DFT results

formula, symmetry, system, theory, remark, result
Fe2AlB2, "Cmmm, no. 65", "point defect Ni_Fe, 1 out of 10", DFT-PBEsol, -, electronic density of states near the Fermi level (within about 0.4 eV) 0.478 states/eV per atom; spin polarisation in the vicinity of the Fermi level -3.82 %; total spin magnetic moment of the cell 9.844 μ_B; largest atomic spin magnetic moment 1.253 μ_B
ZrCl, -, "point defect Cl_Zr^{×} in a sheet, supercell of 36 atoms", DFT-PBEsol, -, electronic density of states near the Fermi level (within about 0.4 eV) 0.496 states/eV per atom
Nb2WCN2, "P-6m2, no. 187", -, DFT-r2SCAN, -, electronic density of states near the Fermi level (within about 0.4 eV) 0.228 states/eV per atom
Nb3Mo9S6As2Se16, "P321, no. 150", middle pair, r2SCAN+D3(BJ), -, electronic density of states near the Fermi level (within about 0.4 eV) 0.381 states/eV per atom; E_int of the pair (< 0 for attraction) 0.085 eV
Ag9AuSn4, "P1, no. 1", far configuration, r2SCAN-L, -, electronic density of states near the Fermi level (within about 0.4 eV) 0.312 states/eV per atom
AgCu2SbSe4, "I-42m, no. 121", -, BEEF-vdW, -, electronic density of states near the Fermi level (within about 0.4 eV) 0.282 states/eV per atom
Mo3VS5Se3, P3m1, -, DFT-r2SCAN, -, electronic density of states near the Fermi level (within about 0.4 eV) 0.103 states/eV per atom; spin polarisation in the vicinity of the Fermi level -45.89 %; largest atomic spin magnetic moment 0.955 μ_B
FePtNi2, "I4/mmm, no. 139", "point defect Ni_Fe^{×} (site 2 of 2), supercell of 48 atoms", DFT-r2SCAN, -, electronic density of states near the Fermi level (within about 0.4 eV) 0.628 states/eV per atom; spin polarisation in the vicinity of the Fermi level -61.72 %; total spin magnetic moment of the cell 59.4 μ_B; largest atomic spin magnetic moment 3.358 μ_B
γ′-Ni3Al, "Pm-3m, no. 221", "point defect Mn_Al, 1 out of 8", DFT (LDA), -, electronic density of states near the Fermi level (within about 0.4 eV) 1.116 states/eV per atom; spin polarisation in the vicinity of the Fermi level -1.55 %; total spin magnetic moment of the cell 5.802 μ_B; largest atomic spin magnetic moment 2.523 μ_B
Hf2Nb2WC5, "R3m, no. 160", "point defect O_C (next to 3 Hf and 3 W), 1 out of 20", TM, -, electronic density of states near the Fermi level (within about 0.4 eV) 0.294 states/eV per atom
K3Ag2F7, Ccce, "Zn substituting for Ag, 1 in 4", DFT-r2SCAN, -, electronic density of states near the Fermi level (within about 0.4 eV) 0.234 states/eV per atom
Zr2Ir3PtSi4, "P-4m2, no. 115", "point defect Zr_i^{×}, supercell of 30 atoms", DFT-PBEsol, -, electronic density of states near the Fermi level (within about 0.4 eV) 0.429 states/eV per atom
Sr3Ag2Ga7, "C2/m, no. 12", -, DFT-HSE06, -, electronic density of states near the Fermi level (within about 0.4 eV) 0.324 states/eV per atom
Ba5BiAs2, I4/mcm, -, SCAN, "doubtful: the average over energy may be far from the value at the Fermi level itself, and can even change the other way", electronic density of states near the Fermi level (within about 0.4 eV) 0.482 states/eV per atom
SrAu4Sb, F-43m, -, OFR2, -, electronic density of states near the Fermi level (within about 0.4 eV) 0.351 states/eV per atom
Pt5PdCu6, P2/m, "Co substituting for Pt (next to 8 Cu and 4 Pt), 1 in 10", DFT-r2SCAN, -, electronic density of states near the Fermi level (within about 0.4 eV) 0.851 states/eV per atom; spin polarisation in the vicinity of the Fermi level -19.58 %; total spin magnetic moment of the cell 2.941 μ_B; largest atomic spin magnetic moment 2.159 μ_B
Co2AlSi2, P-3m1, "Tl substituting for Al, 1 in 6", DFT-HSE06, -, electronic density of states near the Fermi level (within about 0.4 eV) 0.233 states/eV per atom
Ca2CoNiN2, "P42/mnm, no. 136", -, BEEF-vdW, -, electronic density of states near the Fermi level (within about 0.4 eV) 0.464 states/eV per atom; spin polarisation in the vicinity of the Fermi level 8.78 %; largest atomic spin magnetic moment 0.896 μ_B
La3ZrSb5, "P63/mcm, no. 193", "point defect V_La^{×}, supercell of 36 atoms", DFT-PBEsol, -, electronic density of states near the Fermi level (within about 0.4 eV) 0.439 states/eV per atom
Co6Ni7Cu, "P3m1, no. 156", -, PBEsol+SOC, -, electronic density of states near the Fermi level (within about 0.4 eV) 1.176 states/eV per atom; largest atomic spin magnetic moment 1.690 μ_B; maximum on-site orbital magnetic moment (absolute value) 0.072 μ_B
CaFeIrP2, I-4m2, -, DFT-r2SCAN, -, electronic density of states near the Fermi level (within about 0.4 eV) 0.353 states/eV per atom
Sn3Si4C3, "P1, no. 1", -, DFT-HSE06, -, electronic density of states near the Fermi level (within about 0.4 eV) 0.151 states/eV per atom
Hf2MoRu, "P4/mmm, no. 123", -, WC, -, electronic density of states near the Fermi level (within about 0.4 eV) 0.880 states/eV per atom
Nb6WCN6, Cm, -, DFT-PBEsol, -, electronic density of states near the Fermi level (within about 0.4 eV) 0.167 states/eV per atom
Pd2CuSn, "P4/mmm, no. 123", "point defect Sn_Cu^{×}, supercell of 32 atoms", rev-vdW-DF2, -, electronic density of states near the Fermi level (within about 0.4 eV) 0.504 states/eV per atom
Ni5In3Sn2, "Cmcm, no. 63", -, DFT-PBEsol, -, electronic density of states near the Fermi level (within about 0.4 eV) 0.429 states/eV per atom; shear modulus (VRH average) 61.58 GPa; aggregate Young's modulus Y (VRH) 159.8 GPa; Hill-averaged Poisson ratio 0.298; longitudinal wave speed cL in a polycrystal 4.806 km/s; polycrystalline shear wave velocity 2.579 km/s
NiHfP2, "P4/nmm, no. 129", "point defect Au_Ni, 1 out of 8", HSE03, -, electronic density of states near the Fermi level (within about 0.4 eV) 0.264 states/eV per atom
Heusler FeCo2Ge, -, "point defect Cd_Ge, 1 out of 8", DFT-PBEsol, -, electronic density of states near the Fermi level (within about 0.4 eV) 0.985 states/eV per atom; spin polarisation in the vicinity of the Fermi level -60.85 %; total spin magnetic moment of the cell 43.52 μ_B; largest atomic spin magnetic moment 2.857 μ_B
Hf2Pt2Se5Te3, "Pm, no. 6", "point defect Sb_Se (site 3 of 5), 1 out of 10", DFT (LDA), -, electronic density of states near the Fermi level (within about 0.4 eV) 0.288 states/eV per atom
Sr2PdCuAs2, P-6m2, "neutral As-on-Cu antisite, 24-atom cell", v2-sregTM, doubtful, electronic density of states near the Fermi level (within about 0.4 eV) 0.256 states/eV per atom
ScAgCuAl, "F-43m, no. 216", -, DFT-PBEsol, -, electronic density of states near the Fermi level (within about 0.4 eV) 0.402 states/eV per atom
TaNbMo2, "P4/mmm, no. 123", "point defect W_Mo, with 6.25% tungsten", DFT-PBEsol, -, electronic density of states near the Fermi level (within about 0.4 eV) 0.666 states/eV per atom